According to harmonic transition-state theory on RPBE//rev-vdW-DF2, the reaction SiHI2* → SiI2* + H* on Si-terminated C54-TiSi2(111) has a decadic logarithm of the forward rate coefficient in s⁻¹ at 200 °C of 10.4, a decadic logarithm of the forward rate coefficient in s⁻¹ at 300 °C of 10.8, a decadic logarithm of the forward rate coefficient in s⁻¹ at 400 °C of 11.1 and a log10 of the reverse rate coefficient in s⁻¹ per surface site at 300 °C, for unit coverages of the reacting species of 10.5.
According to harmonic transition-state theory on RPBE//rev-vdW-DF2, SiC* → C* + Si* on the Al-terminated (100) surface of RuAl has a decadic logarithm of the forward rate coefficient in s⁻¹ at 200 °C of 5.5, a decadic logarithm of the forward rate coefficient in s⁻¹ at 300 °C of 6.8, a decadic logarithm of the forward rate coefficient in s⁻¹ at 400 °C of 7.8 and a log10 of the reverse rate coefficient in s⁻¹ per surface site at 300 °C, for unit coverages of the reacting species of 6.1.
At the harmonic transition-state theory on rev-vdW-DF2 level, the reaction SiHN(CH3)2* → N(CH3)2* + SiH* on Mo(111) (remark: this method missed its lab check on barriers) shows a decadic logarithm of the forward rate coefficient in s⁻¹ at 200 °C of 8.8, a decadic logarithm of the forward rate coefficient in s⁻¹ at 300 °C of 9.7, a decadic logarithm of the forward rate coefficient in s⁻¹ at 400 °C of 10.3 and a log10 of the reverse rate coefficient in s⁻¹ per surface site at 300 °C, for unit coverages of the reacting species of 6.7.
At the harmonic transition-state theory on optB88-vdW//rev-vdW-DF2 level, the reaction CF3C(O)O* → CF3CO* + O* on Ir(211) (remark: the same calculation in rev-vdW-DF2 missed its lab check on barriers) shows a decadic logarithm of the forward rate coefficient in s⁻¹ at 200 °C of 0.4, a decadic logarithm of the forward rate coefficient in s⁻¹ at 300 °C of 2.5, a decadic logarithm of the forward rate coefficient in s⁻¹ at 400 °C of 4.0 and a log10 of the reverse rate coefficient in s⁻¹ per surface site at 300 °C, for unit coverages of the reacting species of 0.4.
At the harmonic transition-state theory on rev-vdW-DF2 level, the reaction HCl* → Cl* + H* on Al/Ni-terminated NiAl(110) precovered with 8.5 O per nm² (slab cell with a surface area of 0.94 nm²) (remark: this method missed its lab check on clean surfaces' barriers; the barrier may be too high, as the path starts above the reactants' lowest state; the surface itself rearranges; the layer rearranges into a higher form than its reference, and a lower one may exist) shows a decadic logarithm of the forward rate coefficient in s⁻¹ at 200 °C of 4.5, a decadic logarithm of the forward rate coefficient in s⁻¹ at 300 °C of 5.8, a decadic logarithm of the forward rate coefficient in s⁻¹ at 400 °C of 6.6 and a log10 of the reactive sticking probability at 300 °C, assuming no blocking by the layer of -6.3.
According to harmonic transition-state theory on r²SCAN+rVV10//rev-vdW-DF2, ligand dissociation (Al(CH₃CH(CH₂)CH₃)3Br* → Al(CH₃CH(CH₂)CH₃)2Br* + CH₃CH(CH₂)CH₃*) on the Al termination of Al₃Ti(110) (remark: the same calculation in rev-vdW-DF2 missed its lab check on barriers; only an estimate, as no saddle converged) has a decadic logarithm of the forward rate coefficient in s⁻¹ at 200 °C of 6.7, a decadic logarithm of the forward rate coefficient in s⁻¹ at 300 °C of 7.6, a decadic logarithm of the forward rate coefficient in s⁻¹ at 400 °C of 8.3 and a log10 of the reverse rate coefficient in s⁻¹ per surface site at 300 °C, for unit coverages of the reacting species of 4.2.
At the harmonic transition-state theory on rev-vdW-DF2 level, the reaction (Cp)* → CHCHCHCHCH* on Ni-terminated δ-Ni2Si(100) (axes b < a < c) (remark: this method missed its lab check on barriers) shows a decadic logarithm of the forward rate coefficient in s⁻¹ at 200 °C of 1.0, a decadic logarithm of the forward rate coefficient in s⁻¹ at 300 °C of 2.9, a decadic logarithm of the forward rate coefficient in s⁻¹ at 400 °C of 4.3 and a log10 kr (s⁻¹) for the reverse reaction at 300 °C of 11.1.
According to harmonic transition-state theory on r²SCAN+rVV10//rev-vdW-DF2, the reaction cyclo[C(C(C)(CH3))CHCHC(CH2)CHCH]* + O* → cyclo[C(C(C)(CH2))CHCHC(CH2)CHCH]* + OH* on Ru(0001) (remark: the same calculation in rev-vdW-DF2 missed its lab check on barriers; the barrier may be too low, as DFT didn't follow the whole path) has a log10 of the site-normalized forward rate constant in s⁻¹ at unit coverages, 200 °C of -3.7, a log10 of the site-normalized forward rate constant in s⁻¹ at unit coverages, 300 °C of -0.8, a log10 of the site-normalized forward rate constant in s⁻¹ at unit coverages, 400 °C of 1.2 and a log10 of the reverse rate coefficient in s⁻¹ per surface site at 300 °C, for unit coverages of the reacting species of 6.3.